the reaction cyclo[C(C)CHCHC(CC)CHCH]* → CHCHC(CC)CHCHCC* on Ru(0001) by rev-vdW-DF2 => d_TS(C–C) of the breaking bond 2.03 Å, imaginary frequency of the transition state (magnitude, rigid slab) 445 cm⁻¹, Bader charge on the adsorbate in the transition state (net) -1.66 e, ZPE correction to E_a,fwd -0.12 eV